Computed values

Calculations on PbMg$_{3}$(CO$_{3}$)$_{4}$ in No. 155 with HSE06 yield a computed least direct gap of 6.07 eV, a computed band gap with spin-orbit coupling of 5.20 eV and a computed least direct gap with spin-orbit coupling of 5.20 eV. Calculations on V$_{4}$Mn$_{5}$Al in No. 123 with r2SCAN yield an energy of formation of -0.3 eV/atom. With r2SCAN, we obtain for CuZn$_{2}$AlS$_{4}$ in No. 121 an electron density of states mass of 0.22 m_e, an effective density of conduction states at 300 K of 2.6e+18 per cm³, a distance to the next conduction band of 0.49 eV, a hole mass of 1.5 m_e, a hole density of states mass of 1.5 m_e and an effective density of valence states at 300 K of 4.7e+19 per cm³. Calculations on Sc4MgPdAl2 in R-3m with r2SCAN yield a computed band gap of 0.0 eV. With r2SCAN, we obtain for Sc$_{3}$Mg$_{2}$Co in No. 65 a quadrupole coupling size (Co) of 19.6 MHz and a highest NQR line (Co) of 4.05 MHz. With r2SCAN, we obtain for Mg5Rh4Cu in P4/mmm an electrons per atom (filled shells, Rh 4d) of 8.9, a band centre from the Fermi level (filled shells, Rh 4d) of -1.80 eV, an electrons per atom (filled shells, Cu 3d) of 9.9 and a band centre from the Fermi level (filled shells, Cu 3d) of -3.19 eV. Calculations on Y$_{2}$Ru$_{3}$Pt in No. 166 with r2SCAN yield a plasma frequency of 3.26 eV, a rms Fermi velocity of 3.83 ×10⁵ m/s, a resistivity times mean free path of 19.9 ×10⁻¹⁶ Ω m², a lowest plasma frequency of 1.67 eV, a highest plasma frequency of 3.81 eV and a resistivity times mean free path along best axis of 14.7 ×10⁻¹⁶ Ω m². With r2SCAN, we obtain for LaMgPd$_{4}$Al$_{2}$ in No. 166 a volume of 18 Å³/atom.